Computed values

Q: What does binary-encounter-Bethe (BEB) theory on G0W0 levels//ωB97X-D3(BJ) give for gaseous NiF3 (name: nickel trifluoride) (remark: not checked against measurements)?
A: The electron-impact TICS at 15 eV is 0.0423 Å², the electron-impact TICS at 20 eV is 0.989 Å², the electron-impact TICS at 30 eV is 2.93 Å², the electron-impact TICS at 50 eV is 5.08 Å², the electron-impact TICS at 70 eV is 6.07 Å² and the electron-impact TICS at 100 eV is 6.63 Å².